Calculated properties

Crystal & Symmetry & Case & Functional & Remark & Result \\
\hline
ZnAlCrSe4 & Imma, no. 74 & - & r2SCAN & - & modulus of rigidity (G) 39 GPa; elastic modulus 101 GPa \\
BaRhPdInSn & P4/nmm, no. 129 & - & r2SCAN & - & net magnetization 0.00 μB per atom \\
Zn8Be4Sn5Si7N24 & P1, no. 1 & - & r2SCAN & - & ρ_calc 5.40 g/cc; E_compound − E_competing phases 47 meV atom⁻¹; atomisation energy per atom 4.66 eV/atom \\
Sr2Pa2O7 & Fd-3m, no. 227 & - & r2SCAN & - & net magnetization 0.00 μB per atom \\
CsThAgPo3 & Cmmm, no. 65 & - & r2SCAN+rVV10 & - & net magnetization 0.00 μB per atom \\
CsNaO & R-3m, no. 166 & scheme: MBD-FI, parts: layers & HSE06 without dispersion (on r2SCAN+rVV10's structures) & - & exfoliation energy (HSE06, no vdW correction) -1.4 meV/Å^2 \\
AcNiC2 & Amm2, no. 38 & - & PBEsol & - & modulus of rigidity (G) 78 GPa; elastic modulus 197 GPa \\
LiVMoO6 & P2_1/m, no. 11 & - & r2SCAN+rVV10 & - & ρ_calc 4.02 g/cc; E_compound − E_competing phases 7 meV atom⁻¹; atomisation energy per atom 5.64 eV/atom \\
Li15MnO7N & Pm & - & r2SCAN, with HSE06's ε∞ & - & top of the phonon spectrum at Γ with the LO–TO correction applied 735 cm^-1 \\
Fe4GeAs3Te4 & P1, no. 1 & - & r2SCAN & - & ρ_calc 7.90 g/cc; E_compound − E_competing phases 63 meV atom⁻¹; atomisation energy per atom 3.41 eV/atom; D(EF) 0.02 per eV per atom \\
TlAg8V7F48 & P21/m & - & r2SCAN & - & ρ_calc 4.13 g/cc; E_compound − E_competing phases 22 meV atom⁻¹; atomisation energy per atom 3.98 eV/atom; D(EF) 0.00 per eV per atom \\
Y4AlO6(AsO4) & Cc, no. 9 & - & r2SCAN & - & net magnetization 0.00 μB per atom \\
CaY7Ag2GeSi6As3 & Cm & (10-1) surface & r2SCAN & - & surface formation energy 1.06 J m-2 \\
PtTeO3 & P2_1/m, no. 11 & - & vdW-DF-cx & - & net magnetization 0.00 μB per atom \\
NiBe3 & Pmma, no. 51 & (100) surface & r2SCAN & on the second side of (100), with the saddle 0.18 eV below the gas & ΔE‡_diss from H2S(g) (r²SCAN) 0.00 eV \\
MgMo3S4 & P-1 & - & r2SCAN+rVV10 & - & net magnetization 0.00 μB per atom \\